DFT results

formula & symmetry & method & total-energy difference E − E(ordered Pn-3m) [meV per atom] \\
\hline
tetragonal Ni2InSn3 & P-4m2 & PET-OMat-S (machine-learned potential) & 1.255 \\